compound	space group	theory	modulus of elasticity in shear [GPa]	Young's modulus (Y) [GPa]
Ga3I	I-42d	r2SCAN+rVV10	14	37